crystal, symmetry, system, method, remark, result
NaSrAs, P-62m, "(10-10) surface, 20.2 Å film", PW91, doubtful: it includes the strain energy of another functional's geometry, specific surface energy 0.66 J m-2
ScGaO3, C2/m, "(100) surface, 6.3 Å film", PBE, -, calculated lowest direct bandgap 3.572 eV